First-principles data

antipolar orthorhombic (Pbca) HfO2 with Y on 12.5% of the cation sites and compensating vacancies on 3.12% of the O sites, with the dopants filling adjacent cation planes in turn, normal to the polar phase's c axis, stress-free, Hf28Y4O62 cell / HSE06 on r2SCAN+rVV10 geometries (remark: not checked against measurements; a more distorted form of the stress-free polar phase is lower) / HOMO energy relative to the polar Pca2_1 phase, anion-aligned: 0.02 eV / ΔEC relative to the polar Pca21 phase (aligned at the anions): 0.68 eV